{"compound": "BaYPt4", "space_group": "F-43m", "method": "optPBE-vdW", "ΔH_f [eV per atom]": -0.9}
{"compound": "MnRu2Sb", "space_group": "Fm-3m", "method": "HSE06", "ΔH_f [eV per atom]": -0.4}
{"compound": "Fe3Pt12Al", "space_group": "P4/mmm", "method": "HSE06", "remark": "not the ground state; doubtful: it includes the strain energy of another functional's geometry", "ΔH_f [eV per atom]": -0.6}
{"compound": "W2CrTe4Se2", "space_group": "P3m1", "system": "spins ferromagnetic", "method": "BEEF-vdW", "remark": "doubtful: it includes the strain energy of another functional's geometry", "ΔH_f [eV per atom]": -0.1}